Simulation summary

## CaCuAs (space group P63/mmc)
HSE06 results
calculated VBM–CBM gap: 0.64 eV

## MgSn2Br4Cl2 (space group C2/m)
an independent-particle absorption spectrum (r2SCAN+rVV10, shifted to G0W0's gap) results
double refraction for 230 nm light: 0.439
index of refraction at 230 nm: 2.74
calculated absorption onset relative to the band gap: 0.42 eV

## Cs2TiO3 (space group Cmce)
r2SCAN results
calculated direct band gap: 4.45 eV

## NaAu(CN)₂ (space group R3̄m, rhombohedral)
r2SCAN results
V/N: 16.8 Å3/atom

## Y₂Ru (space group Pnma, orthorhombic)
r2SCAN results
degree of current spin polarization (negative when minority-spin dominated): 0.0 %
minimum directional plasma frequency: 1.26 eV
max. eigenvalue of the ωp tensor: 1.82 eV
product of bulk resistivity and electron mean free path: 55.4 10⁻¹⁶ Ω m²
resistivity–mean free path product along the most favorable axis: 44.2 10⁻¹⁶ Ω m²
product of bulk resistivity and mean free path along the least favourable axis: 86.6 10⁻¹⁶ Ω m²

## Sc₂GeB₂ (space group P6̄m2, hexagonal)
r2SCAN results
total magnetic moment per atom: 0.00 μB per atom

## ZnIn2SeS2 (space group P3m1)
r2SCAN+rVV10, averaged at 300 K results
average hole effective mass: 0.70 mₑ

## KLi₂NbS₄ (space group I4̄2m, tetragonal)
r2SCAN, of the electrons alone, at long wavelengths results
refr. index: 2.088
optical anisotropy Δn: 0.055

## KBr₃ (space group C2/c, monoclinic)
G0W0 with spin-orbit coupling results
calculated VBM–CBM gap: 4.42 eV

## GeF2 (space group P41212)
r2SCAN results
ΔHf: -2.17 eV atom⁻¹
experimental value: GeF2 (P212121): formation enthalpy -157.35 kcal/mol, or -2.2745 eV/atom (298 K)

## K₂ZnSnSe₄ (space group I4̄2m, tetragonal)
r2SCAN results
total magnetic moment per atom: 0.00 μB per atom

## MgNbB₄ (space group P6/mmm, hexagonal)
r2SCAN results
r2SCAN resistivity of a square wire of width 8 nm at 300 K: 24.5 μΩ cm

## HfSeIBr (space group Pnma, orthorhombic)
r2SCAN+rVV10 results
calculated direct band gap: 1.74 eV

## KTlO (space group C2/m, monoclinic)
r2SCAN, averaged at 300 K results
average hole effective mass: 1.64 mₑ

## FeSbSe (space group P2₁/c, monoclinic)
r2SCAN results
static relative permittivity: 35.0

## BiSeBr (space group Pnma, orthorhombic)
derived from perturbation theory for the dielectric response (r2SCAN) results
maximum principal refractive index n_max: 3.09
average transverse effective charge of bismuth: 4.03 e